First-principles data

hcp Ru (11-21)[1-100] symmetrical tilt grain boundary containing W, substituting for Ru, 4.77 solute atoms per nm² by PBEsol + Landauer transport (remark: the same calculation in r2SCAN missed its lab check on pure metals' clean boundaries; may not be converged) => additional specific resistance due to the solute 0.112 fΩ m², area-normalized resistance 0.509 fΩ m², mean reflection coefficient for electrons 44.3 %, area-normalized Landauer conductance 0.8705 ×10¹⁵ S/m²
Si at the Σ11 (113)[1-10] symmetric tilt grain boundary in fcc Rh, substituting for Rh, 8.35 solute atoms per nm² by r²SCAN + Landauer transport (remark: this method missed its lab check on pure metals' clean boundaries; the solute changed the boundary's structure; may not be converged) => additional specific resistance due to the solute 0.332 fΩ m², area-normalized resistance 0.526 fΩ m², mean reflection coefficient for electrons 55.3 %, area-normalized Landauer conductance 1.052 ×10¹⁵ S/m²
nitrogen at a Σ5 (001) twist grain boundary in face-centered cubic copper, interstitial, 3.13 solute atoms per nm² by LAK + Landauer transport (remark: the same calculation in r2SCAN missed its lab check on pure metals' clean boundaries; may not be converged) => additional specific resistance due to the solute 0.462 fΩ m², area-normalized resistance 0.618 fΩ m², mean reflection coefficient for electrons 40.5 %, area-normalized Landauer conductance 0.6559 ×10¹⁵ S/m²
bcc Mo bicrystal containing interstitial H at an asymmetric Σ75 boundary, (3 -4 0)∥(2 -11 10), misoriented by 52.2°, site ranked 3 of 210 from the most stable by a learned potential, 0.67 solute atoms per nm² by LAK + Landauer transport (remark: the same calculation in r2SCAN missed its lab check on pure metals' clean boundaries) => additional specific resistance due to the solute 0.005 fΩ m², area-normalized resistance 1.00 fΩ m², mean electron reflection probability for incidence from the (3 -4 0) grain 53.7 %, mean electron reflection probability for incidence from the (2 -11 10) grain 52.9 %, area-normalized Landauer conductance 0.5308 ×10¹⁵ S/m²
substitutional Cu on Al sites at the Σ3 (112)[1-10] STGB in CsCl-structured RuAl, 1.15 solute atoms per nm² by PBEsol + Landauer transport (remark: the same calculation in r2SCAN missed its lab check on pure metals' clean boundaries; a lower, rearranged form isn't counted; may not be converged) => additional specific resistance due to the solute 0.063 fΩ m², area-normalized resistance 0.685 fΩ m², mean reflection coefficient for electrons 48.3 %, area-normalized Landauer conductance 0.7051 ×10¹⁵ S/m²
hydrogen at a Σ5 coincidence-site-lattice symmetric tilt boundary in fcc Ir, (210) plane and [001] tilt axis, interstitial, 3.03 solute atoms per nm² by r²SCAN + Landauer transport (remark: this method missed its lab check on pure metals' clean boundaries) => additional specific resistance due to the solute -0.015 fΩ m², area-normalized resistance 0.443 fΩ m², mean reflection coefficient for electrons 47.6 %, area-normalized Landauer conductance 1.075 ×10¹⁵ S/m²
S_Si substitutional defect at the (011) twin boundary of MnP-type NiSi, 1.51 solute atoms per nm² by LAK + Landauer transport (remark: the same calculation in r2SCAN missed its lab check on pure metals' clean boundaries; may not be converged) => additional specific resistance due to the solute -0.020 fΩ m², area-normalized resistance 1.87 fΩ m², mean reflection coefficient for electrons 51.1 %, area-normalized Landauer conductance 0.2735 ×10¹⁵ S/m²
Σ5 (210)[001] symmetric tilt GB in CsCl-type NiAl with S on Ni sites, 5.45 solute atoms per nm² by r²SCAN + Landauer transport (remark: this method missed its lab check on pure metals' clean boundaries; the solute changed the boundary's structure; may not be converged) => additional specific resistance due to the solute 1.06 fΩ m², area-normalized resistance 1.88 fΩ m², mean reflection coefficient for electrons 65.6 %, area-normalized Landauer conductance 0.3496 ×10¹⁵ S/m²
Ni at the Σ3 (111)[1-10] symmetric tilt grain boundary in bcc W, interstitial, 5.75 solute atoms per nm² by r²SCAN + Landauer transport (remark: this method missed its lab check on pure metals' clean boundaries; may not be converged) => additional specific resistance due to the solute -0.48 fΩ m², area-normalized resistance 0.994 fΩ m², mean reflection coefficient for electrons 45.6 %, area-normalized Landauer conductance 0.4591 ×10¹⁵ S/m²
P substituting for Cu at the (211) twin boundary in θ-CuAl2, 2.71 solute atoms per nm² by LAK + Landauer transport (remark: the same calculation in r2SCAN missed its lab check on pure metals' clean boundaries; may include another fault beside the boundary; may not be converged) => additional specific resistance due to the solute 0.111 fΩ m², area-normalized resistance 1.06 fΩ m², mean reflection coefficient for electrons 49.7 %, area-normalized Landauer conductance 0.4691 ×10¹⁵ S/m²